Computed values

oxygen-deficient antipolar Pbca ZrO₂ with cation fractions of 6.25% La and 6.25% Gd compensated by vacancies at 3.12% of the oxygen positions, stress-free, one quasi-random Zr28La2Gd2O62 cell
functional: DFT (r2SCAN)
remark: not checked against measurements
minimum pseudocubic lattice parameter: 5.154 Å
intermediate pseudocubic lattice constant: 5.171 Å
longest edge of the pseudocubic cell: 5.281 Å

HfO₂ in the centrosymmetric, antipolar orthorhombic Pbca structure, clamped to the polar phase's (011) plane at +2% biaxial strain, in its own lowest orientation
functional: DFT (r2SCAN)
remark: not checked against measurements
minimum pseudocubic lattice parameter: 5.009 Å
intermediate pseudocubic lattice constant: 5.081 Å
longest edge of the pseudocubic cell: 5.352 Å

Sc-doped m-Hf₀.₅Zr₀.₅O₂ (P21/c), 6.25 cat% Sc, with 1.56% compensating O vacancies, clamped to the polar phase's (001) plane at +1% biaxial strain, in its own lowest orientation, one quasi-random Hf15Zr15Sc2O63 cell
functional: DFT (r2SCAN)
remark: not checked against measurements
minimum pseudocubic lattice parameter: 5.101 Å
intermediate pseudocubic lattice constant: 5.260 Å
longest edge of the pseudocubic cell: 5.309 Å

t-phase Hf₀.₅Zr₀.₅O₂ (P42/nmc) with 6.25% Lu (cation-site basis) and 1.56% compensating O vacancies (O-site basis), clamped to the polar phase's (001) plane at 0% biaxial strain, in its own lowest orientation, one quasi-random Hf15Zr15Lu2O63 cell
functional: DFT (LDA)
remark: not checked against measurements
minimum pseudocubic lattice parameter: 5.007 Å
intermediate pseudocubic lattice constant: 5.020 Å
longest edge of the pseudocubic cell: 5.201 Å

antipolar orthorhombic (Pbca) ZrO2 with Gd on 6.25% of the cation sites and compensating vacancies on 1.56% of the O sites, clamped to the polar phase's (001) plane at +1% biaxial strain, in its own lowest orientation, one quasi-random Zr30Gd2O63 cell
functional: r²SCAN+rVV10
remark: not checked against measurements
minimum pseudocubic lattice parameter: 5.020 Å
intermediate pseudocubic lattice constant: 5.139 Å
longest edge of the pseudocubic cell: 5.330 Å

monoclinic (P21/c) ZrO2 with In on 6.25% of the cation sites and compensating vacancies on 1.56% of the O sites, clamped to the polar phase's (001) plane at +2% biaxial strain, in its own lowest orientation, one quasi-random Zr30In2O63 cell
functional: DFT (r2SCAN)
remark: not checked against measurements
minimum pseudocubic lattice parameter: 5.172 Å
intermediate pseudocubic lattice constant: 5.182 Å
longest edge of the pseudocubic cell: 5.391 Å

Sr-doped m-ZrO₂ (P21/c), 3.12 cat% Sr, with 1.56% compensating O vacancies, clamped to the polar phase's (001) plane at -2% biaxial strain, in its own lowest orientation, one quasi-random Zr31SrO63 cell
functional: DFT (LDA)
remark: not checked against measurements
minimum pseudocubic lattice parameter: 4.921 Å
intermediate pseudocubic lattice constant: 5.118 Å
longest edge of the pseudocubic cell: 5.330 Å

antipolar orthorhombic (Pbca) ZrO₂ doped with 3.12 cat.% Mg, charge-compensated by oxygen vacancies on 1.56% of the O sites, clamped to the polar phase's (111) plane at -1% biaxial strain, in its own lowest orientation, one quasi-random Zr31MgO63 cell
functional: DFT (LDA)
remark: not checked against measurements
minimum pseudocubic lattice parameter: 4.979 Å
intermediate pseudocubic lattice constant: 5.025 Å
longest edge of the pseudocubic cell: 5.189 Å

t-phase ZrO₂ (space group P42/nmc) with 6.25 cation% Al and 6.25 cation% Ta, clamped to the polar phase's (001) plane at 0% biaxial strain, in its own lowest orientation, one quasi-random Zr28Al2Ta2O64 cell
functional: DFT (PBEsol)
remark: not checked against measurements; the tetragonal cell is distorted, and is tetragonal only on average
minimum pseudocubic lattice parameter: 5.012 Å
intermediate pseudocubic lattice constant: 5.058 Å
longest edge of the pseudocubic cell: 5.257 Å

cation–anion co-doped tetragonal HfO₂ (P42/nmc) with Nb on 6.25% of cation sites and N on 3.12% of anion sites, stress-free, one quasi-random Hf30Nb2O62N2 cell
functional: DFT (PBEsol)
remark: not checked against measurements; the tetragonal cell is distorted, and is tetragonal only on average
minimum pseudocubic lattice parameter: 5.049 Å
intermediate pseudocubic lattice constant: 5.080 Å
longest edge of the pseudocubic cell: 5.176 Å

tetragonal (P42/nmc) HfO2 with La on 6.25% of the cation sites and F on 3.12% of the anion sites, stress-free, one quasi-random Hf30La2O62F2 cell
functional: DFT (PBEsol)
remark: not checked against measurements; the tetragonal cell has distorted in this method
minimum pseudocubic lattice parameter: 5.097 Å
intermediate pseudocubic lattice constant: 5.107 Å
longest edge of the pseudocubic cell: 5.244 Å

Gd-doped m-Hf₀.₅Zr₀.₅O₂ (P21/c), 12.5 cat% Gd, with 3.12% compensating O vacancies, stress-free, one quasi-random Hf14Zr14Gd4O62 cell
functional: DFT (LDA)
remark: not checked against measurements
minimum pseudocubic lattice parameter: 5.121 Å
intermediate pseudocubic lattice constant: 5.184 Å
longest edge of the pseudocubic cell: 5.262 Å

Ge-doped tetragonal Hf₀.₅Zr₀.₅O₂ (P42/nmc) with 6.25% of the cation sites substituted, clamped to the polar phase's (001) plane at -2% biaxial strain, in its own lowest orientation, one quasi-random Hf15Zr15Ge2O64 cell
functional: DFT (r2SCAN)
remark: not checked against measurements
minimum pseudocubic lattice parameter: 4.928 Å
intermediate pseudocubic lattice constant: 5.117 Å
longest edge of the pseudocubic cell: 5.196 Å

tetragonal Hf₀.₅Zr₀.₅O₂ (P42/nmc), clamped to the polar phase's (111) plane at -2% biaxial strain, in its own lowest orientation, one quasi-random Hf16Zr16O64 cell
functional: r²SCAN+rVV10
remark: not checked against measurements; the tetragonal cell is distorted, and is tetragonal only on average
minimum pseudocubic lattice parameter: 5.112 Å
intermediate pseudocubic lattice constant: 5.115 Å
longest edge of the pseudocubic cell: 5.263 Å

non-polar orthorhombic (Pbcn) HfO2 with Gd on 6.25% of the cation sites, Ti on 3.12% of the cation sites and compensating vacancies on 1.56% of the O sites, stress-free, one quasi-random Hf29Gd2TiO63 cell
functional: DFT (r2SCAN)
remark: not checked against measurements
minimum pseudocubic lattice parameter: 4.952 Å
intermediate pseudocubic lattice constant: 5.226 Å
longest edge of the pseudocubic cell: 5.710 Å

tetragonal (P42/nmc) ZrO2 with Y on 12.5% of the cation sites and compensating vacancies on 3.12% of the O sites, with the dopants filling adjacent cation planes in turn, normal to the polar phase's a axis, stress-free, Zr28Y4O62 cell
functional: DFT (r2SCAN)
minimum pseudocubic lattice parameter: 5.123 Å
intermediate pseudocubic lattice constant: 5.151 Å
longest edge of the pseudocubic cell: 5.196 Å